Computed values

1. Pca2₁ Hf0.5Zr0.5O2 with 3.12% Be on cation sites, compensated by vacancies on 1.56% of O sites, lattice-matched to the polar phase's (001) plane under +2% biaxial strain, own minimum-energy orientation, cation disorder from a single Zr16Hf15BeO63 SQS: r2SCAN+rVV10 effective coordination number of O 3.2, d_mean(O), bond length 2.112 Å